[PET-OMAD-S (machine-learned potential)] fluorite-type cobalt disilicide, -0.75% biaxial strain in the (111) plane: strain energy per atom = 1.645 meV/atom, average in-plane stress (tensile positive) = -2.745 GPa
[PET-OMAD-S+D3(BJ) (machine-learned potential)] Ga4CaO7 (#15), +2% biaxial strain in the (001) plane: strain energy per atom = 5.439 meV/atom, average in-plane stress (tensile positive) = 3.164 GPa
[PBE] MgSnAs2 (R3m), -0.75% uniaxial strain along [11-20]: strain energy per atom = 0.269 meV/atom, σ_uniaxial (tensile > 0) = -0.405 GPa
[MACE-MPA-0 (machine-learned potential)] MnCdGeO4 (#74), -1.2% biaxial strain in the (001) plane: strain energy per atom = 1.675 meV/atom, average in-plane stress (tensile positive) = -1.777 GPa
[PBE+D3(BJ)] Cu4NH (#215), +2.4% biaxial strain in the (001) plane: strain energy per atom = 1.728 meV/atom, average in-plane stress (tensile positive) = 1.131 GPa
[LDA] CuZn3Sn2 (Pmm2), +0.5% biaxial strain in the (100) plane (remark: doubtful): strain energy per atom = 0.458 meV/atom
[PBEsol] Ru2LaKO6 (#38), +1.5% biaxial strain in the (001) plane: strain energy per atom = 5.738 meV/atom, average in-plane stress (tensile positive) = 5.113 GPa
[PET-OMat-S (machine-learned potential)] Si9Ge3N16 (P1), -1.5% biaxial strain in the (100) plane, other dimensions held: strain energy per atom = 7.939 meV/atom, average in-plane stress (tensile positive) = -7.794 GPa
[GFN1-xTB (tight binding)] rutile titanium dioxide, -2% uniaxial strain along [100]: strain energy per atom = 1.591 meV/atom, σ_uniaxial (tensile > 0) = -2.737 GPa
[GFN1-xTB (tight binding)] Al5P2As3 (R3m), +1% biaxial strain in the (0001) plane, other dimensions held: strain energy per atom = 2.152 meV/atom, average in-plane stress (tensile positive) = 1.562 GPa
[MACE-MPA-0 (machine-learned potential)] Al2Ga2PAs3 (#8), +2% uniaxial strain along [100], other dimensions held: strain energy per atom = 4.007 meV/atom, σ_uniaxial (tensile > 0) = 2.765 GPa
[rSCAN] AlGa3N4 (#215), +1% uniaxial strain along [111], other dimensions held: strain energy per atom = 1.330 meV/atom, σ_uniaxial (tensile > 0) = 4.281 GPa
[PBE] Al2Ga2InSb5 (#160), +2% biaxial strain in the (0001) plane, other dimensions held: strain energy per atom = 7.961 meV/atom, average in-plane stress (tensile positive) = 1.985 GPa
[Stillinger-Weber (force field)] WSTe, nanosheet, +1% biaxial strain in its plane: strain energy per atom = 2.293 meV/atom, average in-plane stress (tensile positive) = 1.111 N/m
[PET-OMAD-S (machine-learned potential)] Al3InSc2N6 (#38), +2% biaxial strain in the (001) plane, other dimensions held: strain energy per atom = 11.32 meV/atom, average in-plane stress (tensile positive) = 8.436 GPa
[PBE+D3(BJ)] PbSnO2 (#99), -4.5% biaxial strain in the (001) plane: strain energy per atom = 38.47 meV/atom, average in-plane stress (tensile positive) = -7.624 GPa